Computed values

According to transition-state theory on HSE06-D3(BJ)//r²SCAN+rVV10, the reaction O-Cr(C5H5)* + H2O → O-Cr(OH)* + CpH (co-reactant's ligand exchange; following O-H* + CrCp2 → O-Cr(C5H5)* + CpH; the grafted Cr is bonded to one O and one OH of the surface) on α-cristobalite SiO2(101) surface with a single-silanol density of 4.9 nm⁻² (1.63 nm² cell) (remark: r2SCAN+rVV10 missed its lab check on barriers; a lower path may exist; the products lie above the transition state) has a log10 of the gas-surface reaction rate in s⁻¹ per free site at a reactant gas pressure of 1 Torr and 100 °C of -1.7, a log10 of the gas-surface reaction rate in s⁻¹ per free site at a reactant gas pressure of 1 Torr and 200 °C of -1.2, a log10 of the gas-surface reaction rate in s⁻¹ per free site at a reactant gas pressure of 1 Torr and 300 °C of -0.8, a log10 of the gas-surface reaction rate in s⁻¹ per free site at a reactant gas pressure of 1 Torr and 400 °C of -0.6, a log10 of the surface reaction rate constant in s⁻¹, starting from the adsorbed state, at 100 °C of -0.7 and a log10 of the surface reaction rate constant in s⁻¹, starting from the adsorbed state, at 200 °C of 2.0.

According to transition-state theory on HSE06-D3(BJ)//r²SCAN+rVV10 with a CCSD(T) cluster correction, the etch step (*Si)(*SiF)2SiF + HCl(g) → (*Si)(*SiF)SiClF + *SiHF (HCl breaking the Si-Si chain bond) on F-Si(110) surface with each top Si atom singly terminated (1.25 nm² cell) (remark: r2SCAN+rVV10 missed its lab check on barriers) has a log₁₀[r(1 Torr, 25 °C)/s⁻¹] for reaction from the gas phase (r per free site) of -32.4, a log₁₀[r(1 Torr, 250 °C)/s⁻¹] for reaction from the gas phase (r per free site) of -17.3, a log₁₀[r(1 Torr, 600 °C)/s⁻¹] for reaction from the gas phase (r per free site) of -9.1 and a log10 k (k in s⁻¹, reaction from the adsorbed state, 25 °C) of -25.5.

According to transition-state theory on RPBE//r²SCAN+rVV10, the etch step (*Ge)3GeCl + HCl(g) → (*Ge)2GeCl2 + *GeH (HCl breaking the Ge-Ge back bond) on H-Ge(111) surface with each top Ge atom singly terminated (1.25 nm² cell) (remark: r2SCAN+rVV10 missed its lab check on barriers) has a log₁₀[r(1 Torr, 25 °C)/s⁻¹] for reaction from the gas phase (r per free site) of -35.7, a log₁₀[r(1 Torr, 250 °C)/s⁻¹] for reaction from the gas phase (r per free site) of -19.1 and a log₁₀[r(1 Torr, 600 °C)/s⁻¹] for reaction from the gas phase (r per free site) of -10.1.